Simulation summary

Formula; Symmetry; System; Theory; Result
(11-20)-oriented LiPdCu surface; P3m1, no. 156; -; DFT (r2SCAN); E_vac − EF 3.94 eV
LiPa3O8; C2, no. 5; -; DFT (r2SCAN); "shear modulus 63 GPa; elastic modulus (E) 166 GPa"
CuPtAsSe2; Cmc21, no. 36; -; r2SCAN+rVV10; volume 19.2 Å³ per atom
CdZn2Se3; Cc, no. 9; As incorporated on the Se sublattice; r2SCAN+rVV10, against HSE06's band edges; "acceptor level position above Ev 0.74 eV; depth of the deepest CTL from the closest band edge 0.74 eV"
SrAl2S4; Cccm; (011) surface; DFT (r2SCAN); E_surf 0.27 J m⁻²
Ba2Zn3Ge5; Ibam, no. 72; -; DFT (r2SCAN); total magnetic moment per atom 0.00 Bohr magnetons per atom
Ag8ZnAl7O16; P-3m1, no. 164; -; r2SCANh; "largest site-resolved magnetic moment 0.09 Bohr magnetons; spontaneous magnetization 0.03 T"
CrSn24Ge7Te32; R3m, no. 160; -; r2SCAN+rVV10; total magnetic moment per atom 0.06 Bohr magnetons per atom
(01-12)-oriented Hf2TiN2 surface; R-3m, no. 166; -; DFT (r2SCAN); E_surf 2.23 J m⁻²
La3PtSi3; Imm2; -; r2SCAN+rVV10; incompressibility 82 GPa
Fe4GeC12O12S4; P-1; -; r2SCAN+rVV10; formation energy -0.67 eV per atom
MoB3; R-3m, no. 166; -; DFT (r2SCAN); formation energy -0.34 eV per atom
La2InTe; R-3m, no. 166; neutral In vacancy; r2SCAN+rVV10; change in total cell magnetization due to one vacancy 0.00 Bohr magnetons
CeMo2Si2C; P4/mmm, no. 123; -; DFT (r2SCAN); "volumetric mass density 6.97 g/cm3; E_hull (compound itself excluded from the hull) -63 meV per atom; cohesive energy Ec 5.90 eV per atom; DOS at EF 0.48 per eV per atom"
Zr8N7; C2/m; -; r2SCAN+rVV10; volume 12.8 Å³ per atom
BaPdTl; Pbcm, no. 57; -; DFT (r2SCAN); "volumetric mass density 8.64 g/cm3; E_hull (compound itself excluded from the hull) 58 meV per atom; cohesive energy Ec 3.27 eV per atom; DOS at EF 0.55 per eV per atom"